Computed values

According to transition-state theory on r2SCAN+rVV10, a single adsorbed tungsten atom on (0001)-oriented titanium strained 1.5% in biaxial tension (remark: not checked against measurements; functionals disagree on its spin; the prefactor is assumed, and may be tenfold off) has a per-path rate constant for hopping in the lowest-barrier direction at 25 °C of 5.8e+10 s⁻¹ and a per-path rate constant for hopping in the lowest-barrier direction at 100 °C of 1.9e+11 s⁻¹.

At the transition-state theory on PBEsol with r2SCAN+rVV10's prefactor level, a single adsorbed aluminum atom on (110)-oriented molybdenum strained 3% in biaxial tension (remark: not checked against measurements) shows a per-path rate constant for hopping in the lowest-barrier direction at 25 °C of 53000 s⁻¹, a per-path rate constant for hopping in the lowest-barrier direction at 100 °C of 2e+06 s⁻¹, a per-path rate constant for hopping in the lowest-barrier direction at 250 °C of 1.3e+08 s⁻¹ and a per-path rate constant for hopping in the lowest-barrier direction at 400 °C of 1.3e+09 s⁻¹.

At the transition-state theory on HSE06//r2SCAN+rVV10 with r2SCAN+rVV10's prefactor level, a single H adatom on monolayer MoTe2 (remark: the same calculation in r2SCAN+rVV10 missed its lab check on barriers; the program warned about an electronic state) shows a per-path rate constant for hopping in the lowest-barrier direction at 25 °C of 0.00082 s⁻¹, a per-path rate constant for hopping in the lowest-barrier direction at 100 °C of 1.5 s⁻¹, a per-path rate constant for hopping in the lowest-barrier direction at 250 °C of 8000 s⁻¹ and a per-path rate constant for hopping in the lowest-barrier direction at 400 °C of 930000 s⁻¹.

At the transition-state theory on rev-vdW-DF2 with r2SCAN+rVV10's prefactor level, a single Ni atom adsorbed on the pristine β-Si3N4(0001) surface (remark: the same calculation in r2SCAN+rVV10 missed its lab check on barriers; functionals disagree on its spin; the surface is metastable, as it has a lower form) shows a per-path rate constant for hopping in the lowest-barrier direction at 25 °C of 3.2e-14 s⁻¹, a per-path rate constant for hopping in the lowest-barrier direction at 100 °C of 5.9e-09 s⁻¹, a per-path rate constant for hopping in the lowest-barrier direction at 250 °C of 0.0059 s⁻¹ and a per-path rate constant for hopping in the lowest-barrier direction at 400 °C of 13 s⁻¹.

At the transition-state theory on RPBE with r2SCAN+rVV10's prefactor level, a single Zn adatom on Ru(0001), with a full layer of H in fcc hollows (remark: the same calculation in r2SCAN+rVV10 missed its lab check on barriers; it may desorb before it hops; only a scale, as the barrier is under 3 kT) shows a per-path rate constant for hopping in the lowest-barrier direction at 25 °C of 9.4e+11 s⁻¹, a per-path rate constant for hopping in the lowest-barrier direction at 100 °C of 1.4e+12 s⁻¹, a per-path rate constant for hopping in the lowest-barrier direction at 250 °C of 2.2e+12 s⁻¹ and a per-path rate constant for hopping in the lowest-barrier direction at 400 °C of 2.9e+12 s⁻¹.

At the transition-state theory on r2SCAN+rVV10 with PBEsol's prefactor level, a Zr adatom on Hf(0001) (remark: this method missed its lab check on barriers; the slab's magnetism may be an artefact; only a scale, as the barrier is under 3 kT) shows a per-path rate constant for hopping in the lowest-barrier direction at 25 °C of 5.6e+11 s⁻¹, a per-path rate constant for hopping in the lowest-barrier direction at 100 °C of 6.8e+11 s⁻¹, a per-path rate constant for hopping in the lowest-barrier direction at 250 °C of 8.4e+11 s⁻¹ and a per-path rate constant for hopping in the lowest-barrier direction at 400 °C of 9.4e+11 s⁻¹.

According to transition-state theory on r2SCAN+rVV10, an isolated Ga adatom on single-layer hexagonal BN (remark: this method missed its lab check on barriers; the search for paths was incomplete; only a scale, as the barrier is under 3 kT) has a per-path rate constant for hopping in the lowest-barrier direction at 25 °C of 3.5e+11 s⁻¹, a per-path rate constant for hopping in the lowest-barrier direction at 100 °C of 4.1e+11 s⁻¹, a per-path rate constant for hopping in the lowest-barrier direction at 250 °C of 4.9e+11 s⁻¹ and a per-path rate constant for hopping in the lowest-barrier direction at 400 °C of 5.4e+11 s⁻¹.

At the transition-state theory on RPBE with r2SCAN+rVV10's prefactor level, a Pt adatom on Ta(100) (remark: the same calculation in r2SCAN+rVV10 missed its lab check on barriers) shows a per-path rate constant for hopping in the lowest-barrier direction at 25 °C of 3.2e-08 s⁻¹, a per-path rate constant for hopping in the lowest-barrier direction at 100 °C of 0.00030 s⁻¹, a per-path rate constant for hopping in the lowest-barrier direction at 250 °C of 10 s⁻¹ and a per-path rate constant for hopping in the lowest-barrier direction at 400 °C of 3400 s⁻¹.

At the transition-state theory on PBEsol level, an isolated W adatom on a pseudomorphic Pd monolayer on Cu(100) (remark: not checked against measurements; the adatom is metastable, as it's lower once it enters or rearranges the surface; the adatom is partly embedded, or the surface buckles under it; probably depends on the cell's size; the added element's arrangement is assumed; the prefactor is assumed, and may be tenfold off) shows a per-path rate constant for hopping in the lowest-barrier direction at 25 °C of 86000 s⁻¹, a per-path rate constant for hopping in the lowest-barrier direction at 100 °C of 4.1e+06 s⁻¹, a per-path rate constant for hopping in the lowest-barrier direction at 250 °C of 3.6e+08 s⁻¹ and a per-path rate constant for hopping in the lowest-barrier direction at 400 °C of 4.6e+09 s⁻¹.

According to transition-state theory on rev-vdW-DF2 with r2SCAN+rVV10's prefactor, Pt single adatom on graphene, 3% biaxial stretch (remark: the same calculation in r2SCAN+rVV10 missed its lab check on barriers) has a per-path rate constant for hopping in the lowest-barrier direction at 25 °C of 4e+09 s⁻¹, a per-path rate constant for hopping in the lowest-barrier direction at 100 °C of 1.4e+10 s⁻¹ and a per-path rate constant for hopping in the lowest-barrier direction at 250 °C of 5.8e+10 s⁻¹.

According to transition-state theory on r2SCAN+rVV10, a single Ga adatom on bare InP(110) (remark: this method missed its lab check on barriers; only a scale, as the barrier is under 3 kT) has a per-path rate constant for hopping in the lowest-barrier direction at 400 °C of 1e+11 s⁻¹.

According to transition-state theory on r2SCAN+rVV10 with RPBE's prefactor, a Hf adatom on Ni(100) (remark: this method missed its lab check on barriers) has a per-path rate constant for hopping in the lowest-barrier direction at 25 °C of 35 s⁻¹, a per-path rate constant for hopping in the lowest-barrier direction at 100 °C of 5000 s⁻¹, a per-path rate constant for hopping in the lowest-barrier direction at 250 °C of 1.4e+06 s⁻¹ and a per-path rate constant for hopping in the lowest-barrier direction at 400 °C of 3.2e+07 s⁻¹.

At the transition-state theory on r2SCAN+rVV10 level, a single C adatom on Fe(100) (remark: this method missed its lab check on barriers; the prefactor is assumed, and may be tenfold off) shows a per-path rate constant for hopping in the lowest-barrier direction at 25 °C of 2.1e-10 s⁻¹, a per-path rate constant for hopping in the lowest-barrier direction at 100 °C of 8.7e-06 s⁻¹, a per-path rate constant for hopping in the lowest-barrier direction at 250 °C of 1.7 s⁻¹ and a per-path rate constant for hopping in the lowest-barrier direction at 400 °C of 1600 s⁻¹.

According to transition-state theory on HSE06//r2SCAN+rVV10 with r2SCAN+rVV10's prefactor, an isolated Mg atom adsorbed on the basal plane of single-layer 1T-SnS2 (remark: the same calculation in r2SCAN+rVV10 missed its lab check on barriers) has a per-path rate constant for hopping in the lowest-barrier direction at 25 °C of 0.63 s⁻¹, a per-path rate constant for hopping in the lowest-barrier direction at 100 °C of 270 s⁻¹, a per-path rate constant for hopping in the lowest-barrier direction at 250 °C of 260000 s⁻¹ and a per-path rate constant for hopping in the lowest-barrier direction at 400 °C of 1.2e+07 s⁻¹.

According to transition-state theory on PBEsol with r2SCAN+rVV10's prefactor, a single Zr adatom on Al(111) (remark: the same calculation in r2SCAN+rVV10 missed its lab check on barriers; only a scale, as the barrier is under 3 kT) has a per-path rate constant for hopping in the lowest-barrier direction at 400 °C of 1.4e+11 s⁻¹.

According to transition-state theory on rev-vdW-DF2 with r2SCAN+rVV10's prefactor, a single Zn atom adsorbed on clean ZrN(100) (remark: the same calculation in r2SCAN+rVV10 missed its lab check on barriers; the program warned about an electronic state; only a scale, as the barrier is under 3 kT) has a per-path rate constant for hopping in the lowest-barrier direction at 25 °C of 1.3e+11 s⁻¹, a per-path rate constant for hopping in the lowest-barrier direction at 100 °C of 2.3e+11 s⁻¹, a per-path rate constant for hopping in the lowest-barrier direction at 250 °C of 4.3e+11 s⁻¹ and a per-path rate constant for hopping in the lowest-barrier direction at 400 °C of 6.1e+11 s⁻¹.

At the transition-state theory on rev-vdW-DF2 with r2SCAN+rVV10's prefactor level, a single indium adatom on the silicon (100)-(2×1) surface with one chlorine atom bonded to every dimer atom (remark: the same calculation in r2SCAN+rVV10 missed its lab check on barriers) shows a per-path rate constant for hopping in the lowest-barrier direction at 25 °C of 6.3e+06 s⁻¹, a per-path rate constant for hopping in the lowest-barrier direction at 100 °C of 6.8e+07 s⁻¹, a per-path rate constant for hopping in the lowest-barrier direction at 250 °C of 1e+09 s⁻¹ and a per-path rate constant for hopping in the lowest-barrier direction at 400 °C of 4.6e+09 s⁻¹.

According to transition-state theory on RPBE with r2SCAN+rVV10's prefactor, a single cobalt adatom on silver (111) subjected to 3% in-plane biaxial compression (remark: not checked against measurements; only a scale, as the barrier is under 3 kT) has a per-path rate constant for hopping in the lowest-barrier direction at 25 °C of 5.3e+11 s⁻¹, a per-path rate constant for hopping in the lowest-barrier direction at 100 °C of 6.9e+11 s⁻¹, a per-path rate constant for hopping in the lowest-barrier direction at 250 °C of 9.3e+11 s⁻¹ and a per-path rate constant for hopping in the lowest-barrier direction at 400 °C of 1.1e+12 s⁻¹.

According to transition-state theory on PBEsol with r2SCAN+rVV10's prefactor, a single Mn adatom on monolayer WSe2 under 3% of biaxial tension (remark: the same calculation in r2SCAN+rVV10 missed its lab check on barriers; a closer site of lower spin may have been missed) has a per-path rate constant for hopping in the lowest-barrier direction at 25 °C of 2.3e+07 s⁻¹, a per-path rate constant for hopping in the lowest-barrier direction at 100 °C of 2.5e+08 s⁻¹, a per-path rate constant for hopping in the lowest-barrier direction at 250 °C of 4e+09 s⁻¹ and a per-path rate constant for hopping in the lowest-barrier direction at 400 °C of 1.9e+10 s⁻¹.

According to transition-state theory on r2SCAN+rVV10, a single Au atom adsorbed on clean TaC(100) (remark: this method missed its lab check on barriers; only a scale, as the barrier is under 3 kT) has a per-path rate constant for hopping in the lowest-barrier direction at 25 °C of 7.5e+10 s⁻¹, a per-path rate constant for hopping in the lowest-barrier direction at 100 °C of 1.3e+11 s⁻¹, a per-path rate constant for hopping in the lowest-barrier direction at 250 °C of 2.5e+11 s⁻¹ and a per-path rate constant for hopping in the lowest-barrier direction at 400 °C of 3.6e+11 s⁻¹.

At the transition-state theory on PBEsol with r2SCAN+rVV10's prefactor level, Cl_1 on monolayer MoSe2 (remark: the same calculation in r2SCAN+rVV10 missed its lab check on barriers) shows a per-path rate constant for hopping in the lowest-barrier direction at 25 °C of 9.3e+09 s⁻¹ and a per-path rate constant for hopping in the lowest-barrier direction at 100 °C of 2.3e+10 s⁻¹.

At the transition-state theory on PBEsol with r2SCAN+rVV10's prefactor level, Na_1 on monolayer WS2 (remark: the same calculation in r2SCAN+rVV10 missed its lab check on barriers; only a scale, as the barrier is under 3 kT) shows a per-path rate constant for hopping in the lowest-barrier direction at 25 °C of 2.1e+11 s⁻¹, a per-path rate constant for hopping in the lowest-barrier direction at 100 °C of 3.4e+11 s⁻¹, a per-path rate constant for hopping in the lowest-barrier direction at 250 °C of 6e+11 s⁻¹ and a per-path rate constant for hopping in the lowest-barrier direction at 400 °C of 8.3e+11 s⁻¹.

At the transition-state theory on RPBE level, an individual Cu adatom on Pt(111) in the presence of 0.25 ML of coadsorbed I (remark: not checked against measurements; the added element's arrangement is assumed; the prefactor is assumed, and may be tenfold off) shows a per-path rate constant for hopping in the lowest-barrier direction at 25 °C of 2.4e+06 s⁻¹, a per-path rate constant for hopping in the lowest-barrier direction at 100 °C of 5.9e+07 s⁻¹, a per-path rate constant for hopping in the lowest-barrier direction at 250 °C of 2.4e+09 s⁻¹ and a per-path rate constant for hopping in the lowest-barrier direction at 400 °C of 2e+10 s⁻¹.

At the transition-state theory on r2SCAN+rVV10 level, a single F adatom on Zn(0001) (remark: this method missed its lab check on barriers; only a scale, as the barrier is under 3 kT) shows a per-path rate constant for hopping in the lowest-barrier direction at 25 °C of 2.8e+11 s⁻¹, a per-path rate constant for hopping in the lowest-barrier direction at 100 °C of 4.7e+11 s⁻¹, a per-path rate constant for hopping in the lowest-barrier direction at 250 °C of 8.6e+11 s⁻¹ and a per-path rate constant for hopping in the lowest-barrier direction at 400 °C of 1.2e+12 s⁻¹.

According to transition-state theory on RPBE with r2SCAN+rVV10's prefactor, a single Ag adatom on W(110) under 1.5% of biaxial compression (remark: not checked against measurements; only a scale, as the barrier is under 3 kT) has a per-path rate constant for hopping in the lowest-barrier direction at 400 °C of 4e+10 s⁻¹.

According to transition-state theory on r2SCAN+rVV10 with PBEsol's prefactor, a Fe adatom on Zr(0001) (remark: this method missed its lab check on barriers; the adatom is metastable, as it's lower once it enters or rearranges the surface; functionals disagree on its spin; the slab's magnetism may be an artefact) has a per-path rate constant for hopping in the lowest-barrier direction at 25 °C of 2.3e+10 s⁻¹ and a per-path rate constant for hopping in the lowest-barrier direction at 100 °C of 6.3e+10 s⁻¹.

According to transition-state theory on RPBE with rev-vdW-DF2's prefactor, a single Pb adatom on bare RuAl(110) (remark: the same calculation in r2SCAN+rVV10 missed its lab check on barriers; the prefactor is assumed, and may be tenfold off) has a per-path rate constant for hopping in the lowest-barrier direction at 25 °C of 180000 s⁻¹, a per-path rate constant for hopping in the lowest-barrier direction at 100 °C of 5.3e+06 s⁻¹, a per-path rate constant for hopping in the lowest-barrier direction at 250 °C of 2.4e+08 s⁻¹ and a per-path rate constant for hopping in the lowest-barrier direction at 400 °C of 2e+09 s⁻¹.

At the transition-state theory on rev-vdW-DF2 with r2SCAN+rVV10's prefactor level, Bi adatom on bare WC(0001), W-terminated (remark: the same calculation in r2SCAN+rVV10 missed its lab check on barriers) shows a per-path rate constant for hopping in the lowest-barrier direction at 25 °C of 110000 s⁻¹, a per-path rate constant for hopping in the lowest-barrier direction at 100 °C of 2.8e+06 s⁻¹, a per-path rate constant for hopping in the lowest-barrier direction at 250 °C of 1.2e+08 s⁻¹ and a per-path rate constant for hopping in the lowest-barrier direction at 400 °C of 9.1e+08 s⁻¹.

According to transition-state theory on r2SCAN+rVV10, a Zn adatom on Re(0001) (remark: this method missed its lab check on barriers) has a per-path rate constant for hopping in the lowest-barrier direction at 25 °C of 8.1e+09 s⁻¹, a per-path rate constant for hopping in the lowest-barrier direction at 100 °C of 2.5e+10 s⁻¹ and a per-path rate constant for hopping in the lowest-barrier direction at 250 °C of 8.9e+10 s⁻¹.

According to transition-state theory on RPBE with PBEsol's prefactor, the W adatom on pseudomorphic 2 ML Rh/Ir(111) (remark: not checked against measurements; the added element's arrangement is assumed) has a per-path rate constant for hopping in the lowest-barrier direction at 25 °C of 10000 s⁻¹, a per-path rate constant for hopping in the lowest-barrier direction at 100 °C of 520000 s⁻¹, a per-path rate constant for hopping in the lowest-barrier direction at 250 °C of 4.4e+07 s⁻¹ and a per-path rate constant for hopping in the lowest-barrier direction at 400 °C of 5.2e+08 s⁻¹.

At the transition-state theory on PBEsol with r2SCAN+rVV10's prefactor level, a single Y atom adsorbed on clean GaN(10-10) (remark: the same calculation in r2SCAN+rVV10 missed its lab check on barriers; the adatom is metastable, as it's lower once it enters or rearranges the surface) shows a per-path rate constant for hopping in the lowest-barrier direction at 25 °C of 0.00025 s⁻¹, a per-path rate constant for hopping in the lowest-barrier direction at 100 °C of 0.48 s⁻¹, a per-path rate constant for hopping in the lowest-barrier direction at 250 °C of 2700 s⁻¹ and a per-path rate constant for hopping in the lowest-barrier direction at 400 °C of 320000 s⁻¹.

According to transition-state theory on PBEsol, a Si adatom on Pd(111) (remark: the same calculation in r2SCAN+rVV10 missed its lab check on barriers) has a per-path rate constant for hopping in the lowest-barrier direction at 25 °C of 2.9e+08 s⁻¹, a per-path rate constant for hopping in the lowest-barrier direction at 100 °C of 2.1e+09 s⁻¹, a per-path rate constant for hopping in the lowest-barrier direction at 250 °C of 2e+10 s⁻¹ and a per-path rate constant for hopping in the lowest-barrier direction at 400 °C of 6.9e+10 s⁻¹.